DFT results

KLiUBr6 (P-31c) / r2SCAN+U / formation energy -1.75 eV/atom
triclinic C₁₈H₉F₄NO₂ (P1̄) / r2SCAN+rVV10 / formation energy -0.22 eV/atom
tetragonal Am1 F1 I1 (P4/nmm) / r2SCAN+rVV10 / formation energy -2.80 eV/atom
monoclinic S4 Sn1 Tl2 U1 (P2/m) / r2SCAN+rVV10 / formation energy -0.97 eV/atom
Mg11Ni4In9 (Cmmm) / DFT (r2SCAN) / formation energy -0.14 eV/atom
cubic Ir7 Nb1 (Fm3̄m) / DFT (r2SCAN) / formation energy -0.30 eV/atom
KNpS2 (R-3m) / r2SCAN+rVV10 / formation energy -1.94 eV/atom
CsInCl2F2 (P4/mmm) / r2SCAN+rVV10 / formation energy -2.40 eV/atom
Ni14PtCu (Amm2) / DFT (r2SCAN) / formation energy 0.01 eV/atom
Ti4SnBi (C2/m) / DFT (r2SCAN) / formation energy -0.26 eV/atom
tetragonal Ga2 Pt9 Sb1 (P4/mmm) / DFT (r2SCAN) / formation energy -0.38 eV/atom
tetragonal Ca2 Co1 N1 Pt1 (P4/mmm) / DFT (r2SCAN) / formation energy -0.77 eV/atom
orthorhombic Na1 Ni4 S2 (Cmmm) / DFT (r2SCAN) / formation energy -0.47 eV/atom
monoclinic Ag3 Au2 Ca2 (C2/m) / DFT (r2SCAN) / formation energy -0.45 eV/atom
orthorhombic Ir1 La2 Rh1 Sn4 (Amm2) / DFT (r2SCAN) / formation energy -0.80 eV/atom
tetragonal B2 Mg1 Ru5 Zr2 (P4/mbm) / DFT (r2SCAN) / formation energy -0.52 eV/atom